{"compound": "WMn2B", "space_group": "Cmcm, orthorhombic", "method": "r2SCAN meta-GGA", "magnitude of ms(Mn) with SOC [μB]": 1.85}
{"compound": "ThPuBr6", "space_group": "R-3, rhombohedral", "method": "r2SCAN+rVV10", "magnitude of ms(Pu) with SOC [μB]": 5.26, "net spin moment μS from a spin-orbit calculation [μB per formula unit]": 5.84}
{"compound": "KSr2PuO5", "space_group": "Immm, orthorhombic", "method": "r2SCAN+U", "magnitude of ms(Pu) with SOC [μB]": 2.57}
{"compound": "YbFeRhGe2", "space_group": "I-4m2", "method": "r2SCAN meta-GGA", "magnitude of ms(Fe) with SOC [μB]": 2.70}
{"compound": "Ag2CuPuCl8", "space_group": "P-1, triclinic", "method": "r2SCAN+U+rVV10", "magnitude of ms(Cu) with SOC [μB]": 0.50, "magnitude of ms(Pu) with SOC [μB]": 3.75}
{"compound": "MgFeSn2O6", "space_group": "P1, triclinic", "method": "r2SCAN+U", "magnitude of ms(Fe) with SOC [μB]": 3.42}
{"compound": "Co2Ni5Pt2", "space_group": "C2/m, monoclinic", "method": "r2SCAN meta-GGA", "magnitude of ms(Co) with SOC [μB]": 2.09, "magnitude of ms(Ni) with SOC [μB]": 0.83, "magnitude of ms(Pt) with SOC [μB]": 0.32, "net spin moment μS from a spin-orbit calculation [μB per formula unit]": 8.35}
{"compound": "Ba2NpTiO6", "space_group": "Fm-3m, cubic", "method": "r2SCAN meta-GGA", "magnitude of ms(Np) with SOC [μB]": 2.38}
{"compound": "Cu3TaNbO8", "space_group": "P1", "method": "r2SCAN meta-GGA", "magnitude of ms(Cu) with SOC [μB]": 0.67}
{"compound": "Mn2HfWO8", "space_group": "Cmmm, orthorhombic", "method": "r2SCAN+U", "magnitude of ms(Mn) with SOC [μB]": 3.35}
{"compound": "Ra2MoF8", "space_group": "C2/m, monoclinic", "method": "r2SCAN+U", "magnitude of ms(Mo) with SOC [μB]": 1.08, "net spin moment μS from a spin-orbit calculation [μB per formula unit]": 2.00}
{"compound": "Fe6NiIr", "space_group": "P4/mmm, tetragonal", "method": "r2SCAN meta-GGA", "magnitude of ms(Ni) with SOC [μB]": 1.08, "magnitude of ms(Ir) with SOC [μB]": 0.78, "net spin moment μS from a spin-orbit calculation [μB per formula unit]": 18.70}
{"compound": "Ag3PuCl6", "space_group": "R-3", "method": "r2SCAN+rVV10", "magnitude of ms(Pu) with SOC [μB]": 4.55, "net spin moment μS from a spin-orbit calculation [μB per formula unit]": 4.85}
{"compound": "Cs3Sr2PuO6", "space_group": "C2/m, monoclinic", "method": "r2SCAN meta-GGA", "magnitude of ms(Pu) with SOC [μB]": 2.60}
{"compound": "Cs4Sc3NpSe8", "space_group": "R-3m", "method": "r2SCAN+rVV10", "magnitude of ms(Np) with SOC [μB]": 3.52, "net spin moment μS from a spin-orbit calculation [μB per formula unit]": 3.87}
{"compound": "YTaFe2", "space_group": "P4/mmm, tetragonal", "method": "r2SCAN meta-GGA", "magnitude of ms(Y) with SOC [μB]": 0.20, "magnitude of ms(Ta) with SOC [μB]": 0.43, "magnitude of ms(Fe) with SOC [μB]": 2.41, "net spin moment μS from a spin-orbit calculation [μB per formula unit]": 3.65}
{"compound": "Ba2MnScTe5", "space_group": "Cmc2_1, orthorhombic", "method": "r2SCAN+rVV10", "magnitude of ms(Mn) with SOC [μB]": 4.07, "net spin moment μS from a spin-orbit calculation [μB per formula unit]": 4.09}
{"compound": "NiInPuO6", "space_group": "P-31c, trigonal", "method": "r2SCAN+U", "magnitude of ms(Ni) with SOC [μB]": 1.67, "magnitude of ms(Pu) with SOC [μB]": 1.15}
{"compound": "Ag3MnI2F6", "space_group": "C2/m, monoclinic", "method": "r2SCAN+U", "magnitude of ms(Mn) with SOC [μB]": 2.53, "net spin moment μS from a spin-orbit calculation [μB per formula unit]": 2.68}
{"compound": "YHfCo2", "space_group": "P4/mmm, tetragonal", "method": "r2SCAN meta-GGA", "magnitude of ms(Y) with SOC [μB]": 0.22, "magnitude of ms(Hf) with SOC [μB]": 0.27, "magnitude of ms(Co) with SOC [μB]": 1.29, "net spin moment μS from a spin-orbit calculation [μB per formula unit]": 1.32}
{"compound": "MnPt4Cu3", "space_group": "I4/mmm, tetragonal", "method": "r2SCAN meta-GGA", "magnitude of ms(Mn) with SOC [μB]": 3.92}
{"compound": "Na3AmF6", "space_group": "P2_1/c, monoclinic", "method": "r2SCAN meta-GGA", "magnitude of ms(Am) with SOC [μB]": 5.18, "net spin moment μS from a spin-orbit calculation [μB per formula unit]": 5.83}
{"compound": "Tl2NiMn2O6", "space_group": "R-3, rhombohedral", "method": "r2SCAN+U+rVV10", "magnitude of ms(Ni) with SOC [μB]": 1.62, "magnitude of ms(Mn) with SOC [μB]": 2.67, "net spin moment μS from a spin-orbit calculation [μB per formula unit]": 4.00}
{"compound": "Ca2MnIr3", "space_group": "R-3m, rhombohedral", "method": "r2SCAN meta-GGA", "magnitude of ms(Mn) with SOC [μB]": 3.60}